Within r2SCAN+U, VMg$_{3}$O$_{4}$ (#13) is found to have a largest spin moment within a sphere of 2.20 μB.